Calculated properties

[DFT (r2SCAN)] Ti2Mo3Si4 (P21/c): unscreened Drude ħω_p = 2.96 eV, position of the lowest plasmon resonance = 20.60 eV, plasmonic FOM (−Re ε/Im ε) at 633 nm = 0.01, total solar absorptance of an opaque surface = 42 %, fraction of daylight transmitted by a 10-nm-thick film = 29 %, spectral width of the hyperbolic regime = 0.00 eV
[DFT (r2SCAN)] SnZn3Au4La2 (P-4m2): unscreened Drude ħω_p = 4.02 eV, minimum unscreened ħω_p over polarizations = 2.53 eV, position of the lowest plasmon resonance = 11.34 eV, plasmonic FOM (−Re ε/Im ε) at 633 nm = 0.70, total solar absorptance of an opaque surface = 35 %, fraction of daylight transmitted by a 10-nm-thick film = 33 %
[DFT (r2SCAN)] RhSrC2 (Amm2): unscreened Drude ħω_p = 3.37 eV, minimum unscreened ħω_p over polarizations = 0.30 eV, position of the lowest plasmon resonance = 1.11 eV, interband transition threshold = 1.26 eV, width of the transparency window above the plasmon = 0.15 eV, total solar absorptance of an opaque surface = 58 %
[DFT (r2SCAN)] Ni3SiP (Pmc21): unscreened Drude ħω_p = 4.20 eV, minimum unscreened ħω_p over polarizations = 2.92 eV, position of the lowest plasmon resonance = 20.36 eV, plasmonic FOM (−Re ε/Im ε) at 633 nm = 0.03, total solar absorptance of an opaque surface = 41 %, fraction of daylight transmitted by a 10-nm-thick film = 23 %
[DFT (r2SCAN)] GaZn2Rh4Fe (P4/mmm): unscreened Drude ħω_p = 5.05 eV, minimum unscreened ħω_p over polarizations = 4.99 eV, position of the lowest plasmon resonance = 16.51 eV, total solar absorptance of an opaque surface = 42 %, fraction of daylight transmitted by a 10-nm-thick film = 19 %, spectral width of the hyperbolic regime = 0.00 eV
[DFT (r2SCAN)] Al3CuPd4 (P4/mmm): unscreened Drude ħω_p = 6.98 eV, minimum unscreened ħω_p over polarizations = 6.56 eV, position of the lowest plasmon resonance = 17.25 eV, plasmonic FOM (−Re ε/Im ε) at 633 nm = 1.2, total solar absorptance of an opaque surface = 30 %, fraction of daylight transmitted by a 10-nm-thick film = 45 %
[DFT (r2SCAN)] BiIrSc (F-43m): unscreened Drude ħω_p = 4.36 eV, position of the lowest plasmon resonance = 1.38 eV, width of the transparency window above the plasmon = 0.00 eV, total solar absorptance of an opaque surface = 56 %, fraction of daylight transmitted by a 10-nm-thick film = 32 %, mean interband ε″ (800–2500 nm) = 10
[DFT (r2SCAN)] SnAu (Fddd): unscreened Drude ħω_p = 8.20 eV, minimum unscreened ħω_p over polarizations = 7.77 eV, position of the lowest plasmon resonance = 10.69 eV, plasmonic FOM (−Re ε/Im ε) at 633 nm = 1.2, total solar absorptance of an opaque surface = 16 %, fraction of daylight transmitted by a 10-nm-thick film = 18 %
[r2SCAN+rVV10] CaZrBi2 (R-3m): unscreened Drude ħω_p = 2.58 eV, minimum unscreened ħω_p over polarizations = 2.11 eV, position of the lowest plasmon resonance = 14.72 eV, total solar absorptance of an opaque surface = 56 %, fraction of daylight transmitted by a 10-nm-thick film = 43 %, spectral width of the hyperbolic regime = 0.00 eV
[DFT (r2SCAN)] GdCo2B2C (I4/mmm): unscreened Drude ħω_p = 3.15 eV, minimum unscreened ħω_p over polarizations = 2.28 eV, position of the lowest plasmon resonance = 18.86 eV, total solar absorptance of an opaque surface = 43 %, fraction of daylight transmitted by a 10-nm-thick film = 19 %, spectral width of the hyperbolic regime = 0.00 eV
[DFT (r2SCAN)] In3AuMg12 (P4/mmm): unscreened Drude ħω_p = 6.64 eV, minimum unscreened ħω_p over polarizations = 5.82 eV, position of the lowest plasmon resonance = 11.30 eV, plasmonic FOM (−Re ε/Im ε) at 633 nm = 2.0, total solar absorptance of an opaque surface = 16 %, fraction of daylight transmitted by a 10-nm-thick film = 22 %
[DFT (r2SCAN)] HfNiP2 (P4/nmm): unscreened Drude ħω_p = 4.27 eV, minimum unscreened ħω_p over polarizations = 2.56 eV, position of the lowest plasmon resonance = 20.78 eV, plasmonic FOM (−Re ε/Im ε) at 633 nm = 0.08, total solar absorptance of an opaque surface = 40 %, fraction of daylight transmitted by a 10-nm-thick film = 23 %
[DFT (r2SCAN)] Zn3PdBa (Pm-3m): unscreened Drude ħω_p = 3.15 eV, position of the lowest plasmon resonance = 1.17 eV, width of the transparency window above the plasmon = 0.00 eV, total solar absorptance of an opaque surface = 50 %, fraction of daylight transmitted by a 10-nm-thick film = 22 %, mean interband ε″ (800–2500 nm) = 15
[DFT (r2SCAN)] Ga2Pd (Fm-3m): unscreened Drude ħω_p = 8.67 eV, position of the lowest plasmon resonance = 14.48 eV, plasmonic FOM (−Re ε/Im ε) at 633 nm = 1.8, total solar absorptance of an opaque surface = 22 %, fraction of daylight transmitted by a 10-nm-thick film = 41 %, mean interband ε″ (800–2500 nm) = 19
[DFT (r2SCAN)] RuCoZrSi2 (I-4m2): unscreened Drude ħω_p = 4.46 eV, minimum unscreened ħω_p over polarizations = 3.83 eV, position of the lowest plasmon resonance = 19.84 eV, plasmonic FOM (−Re ε/Im ε) at 633 nm = 0.05, total solar absorptance of an opaque surface = 45 %, fraction of daylight transmitted by a 10-nm-thick film = 29 %
[DFT (r2SCAN)] Pa3B2C4 (Immm): unscreened Drude ħω_p = 2.85 eV, minimum unscreened ħω_p over polarizations = 1.82 eV, position of the lowest plasmon resonance = 16.99 eV, total solar absorptance of an opaque surface = 53 %, fraction of daylight transmitted by a 10-nm-thick film = 29 %, spectral width of the hyperbolic regime = 0.00 eV
[DFT (r2SCAN)] MnPtAl (P63/mmc): unscreened Drude ħω_p = 6.47 eV, minimum unscreened ħω_p over polarizations = 6.29 eV, position of the lowest plasmon resonance = 17.71 eV, plasmonic FOM (−Re ε/Im ε) at 633 nm = 0.25, total solar absorptance of an opaque surface = 37 %, fraction of daylight transmitted by a 10-nm-thick film = 30 %
[DFT (r2SCAN)] AuIrMg5 (P4/mmm): unscreened Drude ħω_p = 5.77 eV, minimum unscreened ħω_p over polarizations = 5.31 eV, position of the lowest plasmon resonance = 12.56 eV, plasmonic FOM (−Re ε/Im ε) at 633 nm = 0.83, total solar absorptance of an opaque surface = 31 %, fraction of daylight transmitted by a 10-nm-thick film = 31 %
[DFT (r2SCAN)] Mo2IrPt (Pmm2): unscreened Drude ħω_p = 5.80 eV, minimum unscreened ħω_p over polarizations = 4.64 eV, position of the lowest plasmon resonance = 13.01 eV, total solar absorptance of an opaque surface = 38 %, fraction of daylight transmitted by a 10-nm-thick film = 12 %, spectral width of the hyperbolic regime = 0.00 eV
[DFT (r2SCAN)] Cu4SrSi2 (I4/mcm): unscreened Drude ħω_p = 5.00 eV, minimum unscreened ħω_p over polarizations = 4.74 eV, position of the lowest plasmon resonance = 14.53 eV, total solar absorptance of an opaque surface = 46 %, fraction of daylight transmitted by a 10-nm-thick film = 38 %, spectral width of the hyperbolic regime = 0.00 eV
[DFT (r2SCAN)] Hf2CuAl3 (P63/mmc): unscreened Drude ħω_p = 3.38 eV, minimum unscreened ħω_p over polarizations = 2.92 eV, position of the lowest plasmon resonance = 17.80 eV, total solar absorptance of an opaque surface = 44 %, fraction of daylight transmitted by a 10-nm-thick film = 21 %, spectral width of the hyperbolic regime = 0.00 eV
[DFT (r2SCAN)] Sc4AgAl3 (P4/mmm): unscreened Drude ħω_p = 3.14 eV, minimum unscreened ħω_p over polarizations = 2.54 eV, position of the lowest plasmon resonance = 13.59 eV, plasmonic FOM (−Re ε/Im ε) at 633 nm = 0.15, total solar absorptance of an opaque surface = 43 %, fraction of daylight transmitted by a 10-nm-thick film = 23 %
[DFT (r2SCAN)] Th7Co3 (P63mc): unscreened Drude ħω_p = 2.01 eV, minimum unscreened ħω_p over polarizations = 1.88 eV, position of the lowest plasmon resonance = 13.09 eV, plasmonic FOM (−Re ε/Im ε) at 633 nm = 0.51, total solar absorptance of an opaque surface = 28 %, fraction of daylight transmitted by a 10-nm-thick film = 15 %
[r2SCAN+rVV10] Y6Te3SeS2 (C2/m): unscreened Drude ħω_p = 2.58 eV, minimum unscreened ħω_p over polarizations = 1.24 eV, position of the lowest plasmon resonance = 16.62 eV, plasmonic FOM (−Re ε/Im ε) at 633 nm = 0.09, total solar absorptance of an opaque surface = 49 %, fraction of daylight transmitted by a 10-nm-thick film = 44 %